Simulation summary

* monoclinic Mg3Zn2CdO6 (space group Pm): r²SCAN calculated band gap 1.7 eV